Calculated properties

At the r2SCAN + a Boltzmann size-effect model level, LaPt [Cmcm, no. 63] ((100)-oriented single crystal, current direction [001], completely diffuse boundary scattering at the surfaces) (remark: not checked against measurements; its bulk resistivity comes from a calculation that missed its lab check) shows an electrical resistivity at T = 295 K for a square cross-section interconnect line with 5 nm width of 28.4 micro-ohm cm, an electrical resistivity at T = 295 K for a square cross-section interconnect line with 10 nm width of 21.0 micro-ohm cm and an electrical resistivity at T = 295 K for a square cross-section interconnect line with 20 nm width of 17.4 micro-ohm cm.